DFT results

formula & space group & case & theory & remark & highest Γ-point phonon frequency [cm-1] \\
\hline
AlInHf$_{2}$ & #119 & - & GGA-PBEsol & without LO-TO splitting & 270 \\
BiNaSSe & #160 & - & GGA-PBEsol & without LO-TO splitting & 222 \\
Mg$_{2}$Ca$_{2}$AsS$_{2}$Cl & #44 & - & GGA-PBEsol & without LO-TO splitting & 307 \\
gallium tantalate (GaTaO$_{4}$) & #65 & uniaxially strained by +2% along [100] & r²SCAN & without LO-TO splitting & 809 \\